First-principles data

| crystal | space group | system | theory | valence band maximum below the vacuum level [eV] |
|---|---|---|---|---|
| ordered Hf₀.₅Zr₀.₅O₂(0 1 0) slab | P2₁/m | 5.4 Å film | PBE | 5.52 |